Relaxed structures from a DFT study of these cases:
- a Ga vacancy with added H near the interface of SiO2 on the polar faces of GaN
- a Ga vacancy near the interface of SiO2 on the polar faces of GaN

They can include metastable forms and reference structures, such as a clean host or a free molecule. Learned potentials proposed many of the starting structures, and made any amorphous part.

A periodic cell (Ga78H7N75O73Si33, charge +1, net moment 3 μB), relaxed in r2SCAN:
266
Lattice="11.4786 0 0 -0.4415 11.4701 0 0.483 -0.349 25.1699" pbc="T T T"
N 2.291 8.856 0.426
N 8.449 7.208 0.505
N 4.584 11.121 0.592
N 9.371 4.189 0.694
N 6.239 4.889 0.739
N 3.211 5.741 0.706
N 0.104 6.487 0.703
N 5.401 8.018 0.676
N 1.875 0.469 0.839
N 0.997 3.476 0.84
N 10.697 9.569 0.818
N 7.713 10.361 0.838
N 10.304 1.196 0.899
N 7.188 1.934 0.888
N 4.098 2.732 0.955
Ga 1.866 7.069 1.242
Ga 10.242 7.741 1.24
Ga 4.061 9.355 1.195
Ga 3.706 0.892 1.326
Ga 11.111 4.747 1.349
Ga 8.005 5.438 1.252
Ga 7.189 8.555 1.309
Ga 1.015 10.098 1.301
Ga 6.75 0.122 1.364
Ga 8.967 2.438 1.425
Ga 2.75 4.003 1.42
Ga 4.986 6.209 1.354
Ga 0.553 1.711 1.49
Ga 5.869 3.192 1.51
Ga 9.446 10.897 1.482
N 8.049 5.501 3.247
N 1.88 7.051 3.232
N 10.238 7.782 3.237
N 4.076 9.326 3.207
N 6.743 0.13 3.331
N 3.663 0.901 3.317
N 11.133 4.729 3.314
N 4.972 6.261 3.304
N 7.178 8.543 3.272
N 1.004 10.079 3.269
N 0.57 1.684 3.415
N 8.94 2.443 3.384
N 5.855 3.194 3.429
N 2.751 3.981 3.358
N 9.406 10.852 3.411
Ga 1.9 0.383 3.95
Ga 3.194 5.775 3.919
Ga 0.104 6.528 3.89
Ga 8.496 7.264 3.919
Ga 5.398 8.057 3.885
Ga 2.327 8.82 3.899
Ga 10.728 9.546 3.934
Ga 7.624 10.325 3.95
Ga 4.532 11.095 3.927
Ga 10.276 1.176 4.014
Ga 7.179 1.907 3.997
Ga 4.07 2.687 3.986
Ga 0.986 3.48 3.985
Ga 9.363 4.245 3.953
Ga 6.307 4.999 3.954
N 1.885 0.382 5.914
N 7.163 1.919 5.942
N 4.066 2.701 5.948
N 0.985 3.464 5.924
N 9.357 4.248 5.912
N 6.298 5.002 5.909
N 3.205 5.765 5.872
N 0.111 6.524 5.874
N 8.491 7.278 5.892
N 5.411 8.056 5.885
N 2.324 8.826 5.866
N 10.732 9.558 5.897
N 7.623 10.328 5.915
N 4.538 11.106 5.897
N 10.275 1.165 5.968
Ga 3.642 0.898 6.54
Ga 8.929 2.454 6.53
Ga 5.848 3.22 6.543
Ga 2.736 3.998 6.544
Ga 11.135 4.732 6.521
Ga 4.967 6.273 6.501
Ga 1.89 7.039 6.488
Ga 10.256 7.792 6.527
Ga 7.178 8.552 6.524
Ga 4.089 9.324 6.494
Ga 9.402 10.822 6.535
Ga 6.744 0.132 6.553
Ga 0.584 1.673 6.555
Ga 8.041 5.511 6.582
Ga 1.001 10.082 6.559
N 4.918 6.046 8.438
N 1.911 7.04 8.428
N 3.94 9.486 8.43
N 6.761 0.137 8.524
N 3.632 0.91 8.503
N 0.598 1.663 8.519
N 8.916 2.451 8.464
N 5.839 3.223 8.503
N 2.699 4.003 8.497
N 11.13 4.711 8.472
N 10.24 7.795 8.493
N 7.231 8.572 8.503
N 9.419 10.805 8.495
N 8.023 5.508 8.561
N 0.995 10.092 8.551
H 6.296 8.313 8.825
Ga 10.262 1.168 9.013
Ga 0.138 6.514 8.998
Ga 7.168 1.946 9.134
Ga 4.042 2.736 9.066
Ga 9.368 4.214 9.13
Ga 4.553 11.173 9.146
Ga 1.898 0.396 9.226
Ga 0.957 3.451 9.187
Ga 3.166 5.768 9.198
Ga 8.505 7.267 9.216
Ga 2.292 8.775 9.154
Ga 10.727 9.537 9.21
Ga 7.668 10.359 9.184
Ga 6.287 4.966 9.268
N 10.23 1.177 10.893
N 0.229 6.516 10.865
N 3.985 2.754 10.953
N 7.126 1.944 11.085
N 9.352 4.205 11.07
N 3.228 5.764 11.118
N 2.383 8.786 11.09
N 7.739 10.352 11.13
N 4.54 11.142 11.117
N 0.894 3.424 11.216
N 8.504 7.268 11.188
N 1.928 0.402 11.286
N 6.215 4.945 11.271
N 10.79 9.48 11.256
Ga 4.105 9.357 11.544
Ga 11.101 4.84 11.612
Ga 6.806 0.152 11.725
Ga 0.428 1.567 11.716
Ga 8.924 2.414 11.67
Ga 5.72 3.099 11.74
Ga 10.356 7.586 11.685
N 5.479 8.058 11.715
Ga 9.543 10.908 11.693
Ga 3.742 1.046 11.754
Ga 2.708 3.983 11.802
Ga 8.02 5.444 11.788
Ga 1.889 6.994 11.8
Ga 1.092 10.034 11.92
Ga 4.896 6.189 12.038
Ga 7.345 8.628 11.981
O 10.624 6.055 13.055
O 10.961 0.332 13.193
O 4.889 2.034 13.212
H 2.739 3.955 13.327
H 1.678 6.934 13.309
O 8.942 2 13.433
O 6.213 11.261 13.455
O 8.183 5.317 13.574
O 1.512 9.771 13.65
O 7.521 8.955 13.761
O 4.811 6.303 13.86
Si 9.835 0.952 14.27
Si 9.608 5.59 14.258
Si 7.104 10.371 14.457
Si 4.97 2.43 14.822
O 8.505 11.165 14.793
O 6.072 3.639 14.87
O 3.189 8.08 14.894
O 10.156 4.257 14.958
Si 2.406 9.499 14.952
O 3.568 10.645 14.965
Si 3.928 6.671 15.177
O 3.518 2.925 15.327
O 9.633 6.838 15.285
O 2.806 5.497 15.363
O 10.606 1.7 15.469
O 5.446 1.204 15.746
O 0.992 3.515 15.702
O 6.114 10.246 15.743
Si 10.904 3.224 15.95
Si 2.503 4.021 15.961
O 7.375 5.854 16.032
Si 4.746 11.087 15.998
Si 6.785 4.325 16.167
O 1.54 9.562 16.297
Si 8.526 6.953 16.45
O 4.781 6.806 16.58
O 7.911 3.306 16.707
O 8.193 8.53 16.666
O 10.508 9.875 16.857
O 5.622 4.452 17.294
O 10.354 3.367 17.48
O 2.655 4.087 17.542
Si 0.501 9.593 17.512
Si 9.032 9.655 17.5
O 4.223 10.817 17.499
O 8.12 10.978 17.688
Si 5.277 5.934 17.884
O 9.125 6.47 17.872
Si 8.823 3.208 18.057
O 0.53 8.166 18.299
O 0.921 10.796 18.532
O 6.613 6.43 18.699
O 8.58 1.822 18.829
Si 2.753 4.861 18.942
O 4.074 5.808 18.946
Si 4.879 -0.168 19.034
Si 8.015 0.319 18.999
O 9.385 9.194 19.019
O 6.424 0.28 19.142
O 8.359 4.365 19.102
Si 8.148 5.974 19.073
O 1.462 5.803 19.191
O 3.994 1.169 19.291
Si 1 7.301 19.592
O 2.892 3.663 19.993
O 4.033 10.051 20.009
Si 1.198 -0.138 20.063
O 2.28 8.045 20.237
O 1.642 1.402 20.287
Si 3.12 2.101 20.302
O 8.15 11.078 20.345
Si 9.436 10.105 20.368
O 8.611 6.628 20.465
O 10.697 11.105 20.483
O 11.244 7.138 20.652
Si 2.875 9.378 20.938
O 1.684 10.464 21.057
Si 9.785 7.369 21.302
O 9.491 8.954 21.487
O 3.95 2.193 21.683
O 5.355 0.039 22.316
O 3.248 8.937 22.467
Si 4.833 1.471 22.804
O 9.676 6.753 22.826
O 5.734 8.954 23.391
O 4.916 4.465 23.497
O 11.063 4.574 23.532
O 1.118 7.643 23.494
O 6.045 2.231 23.579
O 9.762 2.22 23.615
O 8.362 4.418 23.627
O 2.321 5.038 23.55
O 6.973 6.557 23.644
O 1.117 1.193 23.721
O 7.786 -0.249 23.8
O 4.273 6.906 23.789
O 8.316 8.63 23.827
Si 2.281 8.701 23.765
O 9.912 10.648 23.821
Ga 5.6 10.694 23.758
O 3.702 1.012 23.948
Ga 0.753 5.894 23.905
Si 8.528 7.044 23.93
O 1.622 10.195 23.868
Si 9.787 3.762 24.035
Ga 6.601 4.003 23.951
Ga 10.851 0.891 24.088
Si 3.771 5.379 24.074
Si 5.734 7.554 24.07
Si 2.303 0.275 24.245
Si 8.444 10.166 24.233
H 7.642 1.557 25.031
H 1.488 3.072 24.986
H 11.123 9.342 24.97
H 4.667 2.412 25.11

A periodic cell (Ga78H7N75O73Si33, charge -2), relaxed in r2SCAN:
266
Lattice="11.4786 0 0 -0.4415 11.4701 0 0.483 -0.349 25.1699" pbc="T T T"
N 2.295 8.865 0.427
N 8.451 7.223 0.5
N 4.584 11.128 0.6
N 9.372 4.199 0.681
N 6.241 4.898 0.73
N 3.215 5.749 0.707
N 0.11 6.496 0.709
N 5.402 8.028 0.678
N 1.882 0.477 0.839
N 1 3.484 0.835
N 10.704 9.582 0.814
N 7.71 10.371 0.828
N 10.305 1.205 0.894
N 7.188 1.938 0.885
N 4.102 2.735 0.956
Ga 4.065 9.361 1.237
Ga 8.007 5.45 1.271
Ga 1.873 7.078 1.276
Ga 10.245 7.754 1.26
Ga 7.186 8.564 1.339
Ga 1.022 10.103 1.331
Ga 6.747 0.128 1.401
Ga 3.712 0.897 1.37
Ga 8.966 2.448 1.438
Ga 2.754 4.01 1.436
Ga 11.112 4.754 1.365
Ga 4.991 6.22 1.38
Ga 0.554 1.72 1.502
Ga 5.872 3.202 1.522
Ga 9.444 10.903 1.493
N 8.051 5.508 3.24
N 1.889 7.065 3.242
N 10.238 7.788 3.231
N 4.083 9.329 3.217
N 6.737 0.132 3.342
N 3.673 0.9 3.333
N 11.136 4.736 3.308
N 4.98 6.273 3.304
N 7.175 8.547 3.273
N 1.014 10.08 3.28
N 0.571 1.692 3.41
N 8.941 2.451 3.376
N 5.859 3.206 3.422
N 2.756 3.99 3.355
N 9.406 10.858 3.403
Ga 0.108 6.537 3.91
Ga 1.901 0.391 3.97
Ga 10.275 1.18 4.03
Ga 7.178 1.915 4.015
Ga 4.077 2.698 4.009
Ga 0.992 3.489 4.003
Ga 9.363 4.254 3.97
Ga 6.307 5.013 3.993
Ga 3.211 5.784 3.957
Ga 8.492 7.273 3.95
Ga 5.401 8.063 3.969
Ga 2.349 8.829 3.961
Ga 10.726 9.55 3.953
Ga 7.623 10.322 3.985
Ga 4.533 11.079 3.995
N 1.882 0.394 5.906
N 7.167 1.928 5.935
N 4.072 2.713 5.942
N 0.991 3.472 5.922
N 9.365 4.25 5.907
N 6.305 5.01 5.913
N 3.22 5.773 5.875
N 0.112 6.529 5.864
N 8.494 7.278 5.886
N 5.412 8.06 5.912
N 2.355 8.839 5.909
N 10.727 9.561 5.89
N 7.623 10.328 5.91
N 4.534 11.085 5.944
N 10.275 1.169 5.961
Ga 8.93 2.459 6.544
Ga 11.139 4.74 6.535
Ga 1.901 7.038 6.499
Ga 6.756 0.133 6.566
Ga 3.643 0.91 6.55
Ga 0.582 1.682 6.569
Ga 5.855 3.237 6.574
Ga 2.748 4.019 6.572
Ga 8.041 5.521 6.602
Ga 4.982 6.284 6.648
Ga 10.248 7.792 6.551
Ga 1 10.087 6.562
Ga 9.389 10.82 6.559
Ga 7.168 8.545 6.652
Ga 4.132 9.293 6.714
N 1.909 7.03 8.411
N 6.776 0.152 8.504
N 3.607 0.974 8.482
N 0.589 1.675 8.516
N 8.924 2.459 8.465
N 5.857 3.205 8.509
N 2.684 4.021 8.502
N 11.129 4.709 8.472
N 4.953 6.16 8.508
N 10.277 7.779 8.495
N 7.285 8.582 8.518
N 0.943 10.12 8.516
N 9.417 10.841 8.495
N 8.036 5.501 8.557
N 3.997 9.438 8.644
Ga 10.259 1.175 9.019
Ga 0.161 6.509 8.999
Ga 7.17 1.941 9.131
Ga 4.043 2.775 9.055
Ga 9.361 4.226 9.132
Ga 2.248 8.802 9.071
Ga 4.535 11.213 9.055
Ga 1.897 0.397 9.191
Ga 0.97 3.459 9.177
Ga 6.234 5.02 9.219
Ga 3.255 5.803 9.168
Ga 8.461 7.306 9.18
Ga 10.702 9.548 9.178
Ga 7.641 10.292 9.153
H 5.778 7.728 10.283
N 10.242 1.177 10.902
N 3.992 2.741 10.948
N 0.233 6.496 10.871
Ga 4.2 9.246 10.885
N 2.367 8.762 11.015
N 4.564 11.137 11.039
N 7.141 1.933 11.084
N 9.362 4.19 11.073
N 3.229 5.744 11.114
N 7.753 10.355 11.124
N 0.907 3.412 11.203
N 8.531 7.252 11.196
N 10.809 9.486 11.228
N 1.936 0.384 11.257
N 6.226 4.931 11.27
N 5.563 7.964 11.268
Ga 11.114 4.821 11.607
Ga 10.366 7.604 11.61
Ga 6.789 0.125 11.678
Ga 3.766 0.994 11.668
Ga 0.454 1.559 11.676
Ga 8.925 2.402 11.671
Ga 5.733 3.099 11.707
Ga 9.549 10.893 11.668
Ga 2.723 3.981 11.786
Ga 8.024 5.435 11.769
Ga 1.916 7.004 11.766
Ga 7.313 8.614 11.902
Ga 1.151 9.998 11.872
Ga 4.913 6.221 11.975
O 10.695 5.954 13.095
O 10.954 0.295 13.199
O 4.903 2.045 13.207
H 2.705 3.917 13.316
H 1.694 6.966 13.278
O 6.684 -0.111 13.447
O 8.979 2.017 13.452
O 8.205 5.284 13.57
O 1.463 9.753 13.645
O 7.419 8.958 13.7
O 4.799 6.345 13.813
Si 9.63 5.548 14.246
Si 9.837 0.921 14.257
Si 7.08 10.382 14.397
Si 4.97 2.419 14.795
O 8.497 11.139 14.796
O 6.073 3.629 14.89
Si 2.387 9.492 14.916
O 3.172 8.079 14.953
O 3.531 10.655 14.967
O 10.108 4.244 15.059
Si 3.93 6.666 15.127
O 3.522 2.915 15.331
O 9.631 6.823 15.263
O 2.804 5.491 15.351
O 10.604 1.659 15.486
O 0.983 3.495 15.711
O 6.099 10.245 15.705
O 5.426 1.203 15.756
Si 2.5 4.014 15.927
Si 10.897 3.18 15.964
O 7.377 5.828 16.047
Si 4.734 11.081 15.964
Si 6.792 4.298 16.173
O 1.52 9.569 16.28
Si 8.532 6.933 16.424
O 4.79 6.767 16.551
O 7.914 3.278 16.728
O 8.185 8.508 16.657
O 10.489 9.879 16.862
O 5.644 4.424 17.322
O 10.367 3.3 17.517
O 2.654 4.083 17.519
Si 0.493 9.596 17.489
Si 9.008 9.645 17.481
O 4.237 10.794 17.484
O 8.092 10.965 17.692
Si 5.282 5.918 17.859
O 9.13 6.461 17.859
Si 8.829 3.184 18.068
O 0.52 8.177 18.301
O 0.918 10.799 18.515
O 6.612 6.421 18.696
O 8.561 1.808 18.859
Si 2.754 4.855 18.911
O 4.077 5.798 18.931
Si 4.864 -0.181 19.009
Si 7.995 0.304 19.005
O 9.357 9.182 19.004
O 8.375 4.358 19.104
Si 8.15 5.967 19.055
O 6.405 0.271 19.162
O 1.464 5.8 19.168
O 3.976 1.16 19.255
Si 0.996 7.295 19.578
Si 1.187 -0.148 20.046
O 2.879 3.653 19.968
O 4.006 10.054 20.003
O 2.279 8.029 20.23
O 1.645 1.387 20.288
Si 3.122 2.093 20.279
Si 9.427 10.094 20.349
O 8.132 11.055 20.347
O 8.613 6.625 20.449
O 10.678 11.111 20.444
O 11.244 7.116 20.641
Si 2.86 9.366 20.938
O 1.648 10.434 21.043
Si 9.785 7.358 21.296
O 9.514 8.948 21.468
O 3.976 2.183 21.643
O 5.338 0.026 22.339
O 3.241 8.927 22.458
Si 4.834 1.473 22.798
O 9.661 6.757 22.818
O 5.73 8.963 23.393
O 6.053 2.241 23.547
O 4.914 4.471 23.495
O 11.057 4.604 23.52
O 2.326 5.055 23.543
O 1.121 7.656 23.494
O 9.792 2.24 23.587
O 8.358 4.407 23.603
O 6.976 6.575 23.644
O 1.117 1.188 23.711
O 7.781 -0.242 23.779
O 4.279 6.912 23.786
Si 2.29 8.707 23.782
O 8.326 8.651 23.802
Ga 5.593 10.699 23.796
O 9.903 10.667 23.802
O 3.688 1.057 23.933
Ga 0.761 5.906 23.932
Si 8.528 7.067 23.938
O 1.653 10.212 23.853
Si 9.789 3.776 24.033
Ga 6.6 4.009 23.967
Ga 10.853 0.903 24.103
Si 3.775 5.388 24.088
Si 5.734 7.566 24.086
Si 8.44 10.182 24.234
Si 2.31 0.288 24.255
H 7.641 1.55 25.03
H 1.492 3.081 24.982
H 11.136 9.352 24.968
H 4.655 2.402 25.111

A periodic cell (Ga78H7N75O73Si33, charge -2), relaxed in r2SCAN:
266
Lattice="11.4786 0 0 -0.4415 11.4701 0 0.483 -0.349 25.1699" pbc="T T T"
N 2.295 8.874 0.42
N 8.456 7.23 0.505
N 4.592 11.14 0.593
N 9.378 4.206 0.685
N 6.248 4.905 0.727
N 3.218 5.756 0.7
N 0.11 6.502 0.706
N 5.409 8.039 0.672
N 1.885 0.488 0.838
N 1.005 3.493 0.84
N 10.706 9.59 0.816
N 7.72 10.381 0.829
N 10.313 1.214 0.898
N 7.197 1.951 0.881
N 4.109 2.748 0.95
Ga 4.068 9.373 1.22
Ga 8.012 5.457 1.271
Ga 1.874 7.085 1.263
Ga 10.252 7.763 1.261
Ga 7.194 8.576 1.332
Ga 1.024 10.116 1.325
Ga 6.757 0.141 1.389
Ga 3.716 0.91 1.356
Ga 8.974 2.457 1.442
Ga 2.76 4.019 1.436
Ga 11.118 4.763 1.369
Ga 4.995 6.227 1.367
Ga 0.561 1.73 1.508
Ga 5.879 3.211 1.52
Ga 9.451 10.914 1.498
N 8.061 5.519 3.243
N 1.893 7.072 3.226
N 10.248 7.802 3.235
N 4.087 9.344 3.198
N 6.754 0.148 3.332
N 3.676 0.919 3.319
N 11.144 4.747 3.316
N 4.987 6.279 3.292
N 7.187 8.562 3.269
N 1.016 10.099 3.272
N 0.58 1.704 3.418
N 8.952 2.462 3.382
N 5.87 3.215 3.422
N 2.764 4.001 3.356
N 9.415 10.872 3.41
Ga 3.215 5.799 3.947
Ga 0.119 6.55 3.912
Ga 8.503 7.284 3.942
Ga 5.405 8.072 3.932
Ga 2.347 8.84 3.932
Ga 1.913 0.403 3.977
Ga 10.286 1.195 4.039
Ga 7.189 1.927 4.022
Ga 4.087 2.709 4.01
Ga 1.002 3.501 4.01
Ga 9.371 4.264 3.977
Ga 6.315 5.023 3.987
Ga 10.739 9.566 3.958
Ga 7.632 10.34 3.979
Ga 4.543 11.104 3.964
N 1.899 0.407 5.917
N 7.183 1.94 5.945
N 4.087 2.727 5.943
N 1.002 3.486 5.933
N 9.372 4.262 5.917
N 6.319 5.022 5.907
N 3.224 5.793 5.864
N 0.122 6.548 5.868
N 8.504 7.296 5.891
N 5.418 8.073 5.872
N 2.345 8.849 5.864
N 10.742 9.58 5.899
N 7.637 10.342 5.918
N 4.553 11.124 5.897
N 10.288 1.183 5.973
Ga 11.148 4.761 6.537
Ga 1.916 7.063 6.508
Ga 6.754 0.149 6.577
Ga 3.667 0.921 6.562
Ga 0.597 1.694 6.582
Ga 8.943 2.47 6.564
Ga 5.869 3.252 6.583
Ga 2.768 4.038 6.567
Ga 8.048 5.53 6.611
Ga 4.986 6.294 6.624
Ga 10.264 7.811 6.551
Ga 7.165 8.559 6.555
Ga 4.114 9.335 6.62
Ga 1.024 10.095 6.578
Ga 9.409 10.838 6.567
N 1.924 7.068 8.421
N 6.775 0.157 8.519
N 3.646 0.974 8.496
N 0.6 1.688 8.54
N 8.939 2.458 8.49
N 5.877 3.228 8.518
N 2.722 4.051 8.492
N 11.135 4.746 8.47
N 4.988 6.199 8.481
N 10.248 7.813 8.497
N 7.245 8.579 8.504
N 4.045 9.441 8.489
N 0.985 10.114 8.534
N 9.415 10.828 8.509
N 8.046 5.516 8.568
H 6.302 8.306 8.819
Ga 0.173 6.552 9.006
Ga 10.268 1.173 9.059
Ga 4.063 2.784 9.061
Ga 0.999 3.513 9.141
Ga 2.382 8.828 9.104
Ga 4.536 11.137 9.098
Ga 1.936 0.398 9.18
Ga 7.17 1.952 9.155
Ga 9.375 4.232 9.15
Ga 6.233 5.05 9.246
Ga 3.293 5.85 9.174
Ga 8.498 7.283 9.233
Ga 10.742 9.563 9.21
Ga 7.651 10.355 9.198
N 0.234 6.538 10.875
N 10.281 1.175 10.964
N 4.01 2.776 10.951
N 2.398 8.814 11.048
N 7.156 1.946 11.107
N 0.946 3.494 11.149
N 9.377 4.199 11.09
N 3.263 5.792 11.111
N 7.746 10.361 11.129
N 4.555 11.151 11.073
N 8.53 7.278 11.213
N 10.811 9.499 11.223
N 1.958 0.414 11.27
N 6.233 4.963 11.28
Ga 4.218 9.274 11.354
Ga 0.535 1.662 11.504
Ga 11.123 4.862 11.604
Ga 10.367 7.63 11.644
N 5.521 8.06 11.618
Ga 6.793 0.136 11.707
Ga 3.79 1.04 11.699
Ga 8.945 2.409 11.716
Ga 5.749 3.133 11.717
Ga 2.761 4.044 11.782
Ga 8.027 5.454 11.783
Ga 1.934 7.034 11.764
Ga 9.53 10.872 11.752
Ga 1.129 10.022 11.88
Ga 4.943 6.309 12.025
Ga 7.266 8.626 11.981
O 10.697 5.978 13.105
O 4.891 2.035 13.206
O 10.719 0.024 13.347
H 2.676 3.934 13.307
H 1.706 6.958 13.274
O 6.634 -0.181 13.457
O 8.95 1.993 13.482
O 8.217 5.283 13.578
O 1.436 9.709 13.643
O 7.628 9.047 13.75
O 4.743 6.189 13.884
Si 9.736 0.87 14.338
Si 9.64 5.544 14.261
Si 7.049 10.379 14.467
Si 4.96 2.398 14.801
O 6.088 3.581 14.896
Si 2.344 9.45 14.926
O 8.736 -0.197 15.048
O 3.17 8.057 14.957
O 3.449 10.648 14.99
O 10.126 4.231 15.054
Si 3.894 6.623 15.169
O 3.521 2.925 15.326
O 9.629 6.802 15.296
O 2.728 5.493 15.439
O 10.601 1.639 15.485
O 5.394 1.163 15.748
O 0.977 3.452 15.747
O 5.99 10.148 15.7
Si 10.886 3.152 15.972
Si 2.483 3.988 15.965
Si 4.672 11.047 15.973
O 7.361 5.803 16.055
Si 6.781 4.272 16.181
O 1.46 9.508 16.279
Si 8.514 6.906 16.442
O 4.754 6.745 16.597
O 7.904 3.259 16.749
O 8.146 8.474 16.682
O 10.435 9.873 16.89
O 5.625 4.396 17.323
O 10.351 3.274 17.526
Si 0.445 9.58 17.497
Si 8.953 9.621 17.504
O 4.193 10.794 17.504
O 2.662 4.006 17.558
O 8.012 10.915 17.742
Si 5.261 5.881 17.884
O 9.109 6.43 17.878
Si 8.817 3.154 18.087
O 0.477 8.171 18.326
O 0.89 10.79 18.509
O 6.594 6.376 18.723
O 8.545 1.776 18.878
Si 2.729 4.819 18.93
Si 4.822 -0.174 19.024
Si 7.951 0.283 19.043
O 4.066 5.742 18.965
O 9.31 9.15 19.025
O 8.37 4.325 19.132
O 1.443 5.784 19.14
Si 8.136 5.933 19.077
O 6.36 0.28 19.202
O 3.933 1.166 19.262
Si 0.979 7.271 19.577
Si 1.148 -0.174 20.045
O 2.805 3.642 20.018
O 3.961 10.06 20.015
O 2.273 7.993 20.227
O 1.616 1.351 20.322
Si 3.08 2.082 20.302
Si 9.39 10.073 20.36
O 8.09 11.028 20.384
O 10.634 11.101 20.428
O 8.604 6.599 20.469
O 11.24 7.084 20.655
Si 2.825 9.343 20.933
O 1.585 10.377 21.038
Si 9.781 7.338 21.302
O 9.513 8.929 21.48
O 3.958 2.177 21.652
O 5.344 0.032 22.334
O 3.224 8.921 22.455
Si 4.835 1.476 22.796
O 9.668 6.751 22.832
O 5.732 8.969 23.384
O 6.055 2.246 23.543
O 4.915 4.473 23.493
O 11.065 4.597 23.521
O 2.327 5.071 23.538
O 1.103 7.668 23.504
O 9.788 2.24 23.597
O 8.362 4.41 23.606
O 6.982 6.579 23.644
O 1.123 1.205 23.713
O 7.79 -0.236 23.78
O 4.288 6.917 23.782
Si 2.277 8.716 23.78
O 8.329 8.655 23.81
Ga 5.603 10.706 23.786
O 9.914 10.672 23.803
O 3.697 1.055 23.939
Ga 0.756 5.912 23.926
Si 8.533 7.071 23.943
O 1.647 10.224 23.853
Si 9.792 3.778 24.035
Ga 6.603 4.014 23.961
Ga 10.86 0.909 24.105
Si 3.777 5.395 24.08
Si 5.74 7.574 24.078
Si 8.45 10.188 24.234
Si 2.312 0.299 24.255
H 7.656 1.568 25.026
H 1.493 3.089 24.987
H 11.133 9.36 24.97
H 4.665 2.422 25.106
